crystal  case  theory  remark  result
clean Si(001)-2×1, strained by −1.5% in its plane  neutral C atom on Si's site, 2.29 nm² cell  rev-vdW-DF2//r2SCAN+rVV10  r2SCAN+rVV10 missed its lab check  segregation energy from the ninth atomic layer to the sixth atomic layer (negative if favourable) -0.06 eV
adsorbate-free Ge(001)-(2×1)  neutral Sb atom on Ge's site, lateral cell area of 1.28 nm²  rev-vdW-DF2//r2SCAN+rVV10  r2SCAN+rVV10 missed its lab check  E_seg, 9th → 6th layer (negative if favorable) -0.14 eV
Si(001)-(2×1)-H surface with the in-plane lattice strained −3.0% from its unstrained value  neutral Ge atom on Si's site, lateral cell area of 2.22 nm²  HSE06-D3(BJ)//r2SCAN+rVV10  r2SCAN+rVV10 missed its lab check  E_seg, 9th → 6th layer (negative if favorable) 0.00 eV
Si(001)-(2×1)-H surface with the in-plane lattice strained +3.0% from its unstrained value  neutral As atom on Si's site, lateral cell area of 2.51 nm²  rev-vdW-DF2//r2SCAN+rVV10  r2SCAN+rVV10 missed its lab check  E_seg, 9th → 6th layer (negative if favorable) -0.01 eV; segregation energy from the ninth atomic layer to the top atomic layer, with that site's H gone to the gas as ½ H2 (negative if favourable) -0.70 eV
adsorbate-free Ge(001)-(2×1)  neutral Ga atom on Ge's site, lateral cell area of 1.28 nm²  rev-vdW-DF2//r2SCAN+rVV10  r2SCAN+rVV10 missed its lab check; may include the trapping of the dopant's carrier  E_seg, 9th → 6th layer (negative if favorable) -0.01 eV
Si(001)-(2×1)-H surface with the in-plane lattice strained +3.0% from its unstrained value  neutral Sb atom on Si's site, lateral cell area of 2.51 nm²  RPBE//r2SCAN+rVV10  r2SCAN+rVV10 missed its lab check  E_seg, 9th → 6th layer (negative if favorable) -0.03 eV; segregation energy from the ninth atomic layer to the top atomic layer, with that site's H gone to the gas as ½ H2 (negative if favourable) -1.23 eV
(001)-oriented silicon strained −3.0% in plane, with its 2×1 surface capped by hydrogen  neutral Sn atom on Si's site, lateral cell size 2.22 nm²  rev-vdW-DF2//r2SCAN+rVV10  r2SCAN+rVV10 missed its lab check  segregation energy from the ninth atomic layer to the sixth atomic layer (negative if favourable) -0.02 eV
Cl-covered Ge(001)-2×1  neutral B atom on Ge's site, 1.28 nm² cell  r2SCAN+rVV10  this method missed its lab check  E_seg, 9th → 6th layer (negative if favorable) -0.01 eV; segregation energy from the ninth atomic layer to the top atomic layer, with that site's Cl gone to the gas as ½ Cl2 (negative if favourable) 2.27 eV